Simulation summary

Crystal & Functional & Remark & Log10 of the forward rate constant in s⁻¹ (200 °C) & Log10 of the forward rate constant in s⁻¹ (300 °C) & Log10 of the forward rate constant in s⁻¹ (400 °C) & Log10 of the backward rate constant in s⁻¹ (300 °C, per site at unit coverages) \\
\hline
CH3C(C)CCCH3(ads) → 2 CH3CC(ads) on Ru(10-11) & harmonic transition-state theory on r2SCAN+rVV10//rev-vdW-DF2 & the same calculation in rev-vdW-DF2 missed its lab check on barriers & 5.3 & 6.8 & 7.8 & 1.4 \\